Q: What does r2SCAN give for migration of the yttrium vacancy in orthorhombic F3Y (q = -3) (remark: not checked against measurements)?
A: The activation energy for one nearest-neighbor hop (3.59 Å) is 2.83 eV.